First-principles data

orthorhombic WMoCrC$_{3}$ (Amm2) was studied in DFT-LDA, where its calculated band gap equals 0.00 eV.
Within HSE06 hybrid DFT, In2AlSb3 (Imm2) is found to have a calculated band gap of 0.88 eV.
A sheet of InSbSeTe2 (R-3m) (1 layer) was studied in HSEsol, where its calculated band gap equals 0.95 eV.
Within HSE06 hybrid DFT, the (100) surface of CsGaH4 (Pnma) (9.9 Å film) (remark: doubtful: the cells may differ in a second way, such as a distortion that only some of them made, so their differences needn't come from the stated change) is found to have a calculated band gap of 5.79 eV.
hexagonal Ti$_{6}$SnSb$_{2}$ (10$\bar{1}$0) (P$\bar{6}$2m) (6.2 Å thin film) was studied in DFT (PBEsol), where its calculated band gap equals 0.00 eV.
orthorhombic La$_{2}$PtPd$_{2}$ (001) (Immm) (8.0 Å thin film) was studied in DFT (PBEsol), where its calculated band gap equals 0.00 eV.
Within HSE06 hybrid DFT, tetragonal IrRh$_{2}$Zn (I$\bar{4}$m2) is found to have a calculated band gap of 0.00 eV.
trigonal GaBP$_{2}$ (11$\bar{2}$0) (P3m1) (5.2 Å thin film) was studied in r2SCAN meta-GGA, where its calculated band gap equals 0.24 eV.
Within PBEsol+DMFT, monoclinic Ca$_{2}$Fe$_{2}$Ge$_{2}$N (C2/m) is found to have a calculated band gap of 0.00 eV.
Within OFR2, tetragonal IrGaAl$_{4}$ (010) (I4$_{1}$/amd) (8.4 Å thin film) is found to have a calculated band gap of 0.00 eV.
Within DFT (PBEsol), the (100) surface of LaPdMnGe2 (I-4m2) (4.2 Å film) is found to have a calculated band gap of 0.00 eV.
Within PBEsol+DMFT, trigonal Co$_{4}$PdNi (11$\bar{2}$0) (P3m1) (3.8 Å thin film) is found to have a calculated band gap of 0.00 eV.